Computed values

| formula | space group | functional | calculated smallest direct gap [eV] |
|---|---|---|---|
| Na3ReO4 | Imm2 | PBEsol | 1.740 |
| C<sub>20</sub>H<sub>10</sub>N<sub>4</sub>S<sub>2</sub> | P-1, no. 2 | LDA | 0.832 |